First-principles data

Crystal & Space group & Functional & (e31,f²/ε)_max [GPa] \\
\hline
KNa3Ba4Mg4Ga4Se16 & C2, no. 5 & DFT-r2SCAN & 10.4 \\